Calculated properties

crystal	functional	distance between the newly bonded Pt and O atoms in the first product [Å]	Mayer bond order of the new Pt-O bond in the first product	net atomic charge of Pt in the first product by Hirshfeld partitioning [e]	length of the newly formed H–F bond in the second product [Å]	BO_Mayer(H–F) of the new bond in product 2
the gas-phase protolysis PtF6 + HCOOH → Pt(HCOO)F5 + HF	ωB97X-D3(BJ)	2.04	0.51	0.90	0.93	0.97